Calculated properties

Q: What does r2SCAN+rVV10 give for HfAl2Se5 (space group P21/m)?
A: The average volume per atom is 25.2 Å³/atom.

Task: estimate the r2SCAN+rVV10 result for Pd2SeS (space group Pmc21) (no spin).
Answer: average volume per atom 18.5 Å³/atom

Task: estimate the r²SCAN result for Ni3Ga2As (space group Pnma).
Answer: average volume per atom 13.3 Å³/atom

Task: estimate the r2SCANh result for BaB5O7N (space group P21).
Answer: average volume per atom 8.3 Å³/atom

Task: estimate the r2SCAN+rVV10 result for Al3BiTe6 (space group P-1).
Answer: average volume per atom 35.0 Å³/atom

Q: What does r2SCAN+U give for NiNaPO4 (space group Fdd2)?
A: The average volume per atom is 10.8 Å³/atom.

Q: What does r²SCAN give for CdTb2Ge2 (space group P4/mbm)?
A: The average volume per atom is 22.4 Å³/atom.

Task: estimate the r²SCAN result for Sc4B (space group P-6m2).
Answer: average volume per atom 20.2 Å³/atom

Task: estimate the r²SCAN result for Ni2Ba4O7 (space group C2/m).
Answer: average volume per atom 15.8 Å³/atom

Task: estimate the r²SCAN result for TiGa2ZnO6 (space group R3).
Answer: average volume per atom 9.9 Å³/atom

Q: What does GGA-PBEsol give for Zr3Ti2Fe2Pd4Sn5 (space group P42/nmc)?
A: The average volume per atom is 18.8 Å³/atom.

Q: What does r²SCAN give for Ga2Ge3N4 (space group P1)?
A: The average volume per atom is 12.9 Å³/atom.

Q: What does r2SCAN+rVV10 give for Ga2PdSe4 (space group C2/m)?
A: The average volume per atom is 24.1 Å³/atom.

Task: estimate the r²SCAN result for Sc2Cd2O5 (space group P-3m1).
Answer: average volume per atom 13.1 Å³/atom

Task: estimate the r²SCAN result for LaTh3Co2C4H2 (space group C2).
Answer: average volume per atom 15.0 Å³/atom

Q: What does r2SCAN+rVV10 give for CuLaSiTe4 (space group P4/nbm)?
A: The average volume per atom is 30.1 Å³/atom.

Q: What does r2SCAN+rVV10 give for RhCoSbAs3 (space group P21/c) (no spin)?
A: The average volume per atom is 17.4 Å³/atom.

Q: What does r²SCAN give for Ba2SiB2F14 (space group C2/m)?
A: The average volume per atom is 12.9 Å³/atom.

Q: What does r²SCAN give for Ca4P2Se (space group Pbam)?
A: The average volume per atom is 26.9 Å³/atom.

Task: estimate the r2SCAN+rVV10 result for Ba3Li16Te11 (space group R-3m).
Answer: average volume per atom 27.1 Å³/atom

Q: What does r2SCAN+rVV10 give for YAl3Se6 (space group P1)?
A: The average volume per atom is 26.0 Å³/atom.

Task: estimate the r²SCAN result for MgPtMoO6 (space group P2/c).
Answer: average volume per atom 10.8 Å³/atom

Task: estimate the r2SCAN+U result for Co2SrGeO6 (space group P-1) (no spin).
Answer: average volume per atom 12.3 Å³/atom

Q: What does r2SCAN+U give for V5Mn6Mg9O20 (space group I-4m2)?
A: The average volume per atom is 10.0 Å³/atom.